Calculated properties

* Al1 O6 Sc3 [R3], -3% uniaxial strain along [0001]: GGA-PBE (remark: doubtful) conduction-band effective mass 2.87 mₑ
* ordered SnS₁.₅Se₀.₅ [P3m1]: r2SCAN+rVV10 conduction-band effective mass 0.35 mₑ
* Al1 Ga1 O3 [R3c]: SCAN conduction-band effective mass 0.35 mₑ
* thortveitite-type Mg₂P₂O₇, +1.6% biaxial strain in the (001) plane, other dimensions held: PBE+D3(BJ) conduction-band effective mass 0.45 mₑ
* Ge1 Li8 O8 Pb1 [Amm2]: r²SCAN conduction-band effective mass 0.67 mₑ
* Pb1 Se4 Si1 Zn1 [I4̄]: r²SCAN conduction-band effective mass 0.55 mₑ
* As1 Sb1 Se2 Te1 [R3m]: LDA (remark: doubtful: the gap is so narrow that the bands may be inverted) conduction-band effective mass 0.21 mₑ
* ordered Zr₀.₅Hf₀.₅O₂ [P4/mmm]: GGA-PBEsol (remark: doubtful) conduction-band effective mass 0.83 mₑ
* ordered Ge₀.₇₅Si₀.₂₅O₂ [C2/m]: GGA-PBE conduction-band effective mass 0.29 mₑ
* InGaZnO4 [R3m], +2% biaxial strain in the (0001) plane: GGA-PBEsol conduction-band effective mass 0.18 mₑ [experiment: unstrained InGaZnO4 (amorphous): electron mass = 0.34 m_e]
* ordered ZnS₀.₅Te₀.₅ [P3m1], +1.12% shear strain between [1-100] and [11-20]: LDA conduction-band effective mass 0.11 mₑ
* S5 Se1 W3, freestanding sheet, +0.75% uniaxial strain along a shortest lattice vector: GLLB-SC conduction-band effective mass 0.30 mₑ